At the MACE-MPA-0 (machine-learned potential) level, monoclinic In₃PAsSb in Cm shows a Debye temperature from elastic constants of 209.7 K.
According to DFT (PBE), orthorhombic K₂Au₂GeSe₄ in Fddd has a Debye temperature from elastic constants of 120.3 K.